First-principles data

CaMgPH (R-3m) by DFT-PBEsol => bulk modulus 53 GPa
Ag2CdSiSTe3 (Cm) by rev-vdW-DF2 => bulk modulus 38 GPa
InGa2SbAs2 (Imm2) by DFT-PBEsol => bulk modulus 57 GPa
LuScV2O8 (I-4m2) by PET-OMAD-S+D3(BJ) (machine-learned potential) => bulk modulus 156 GPa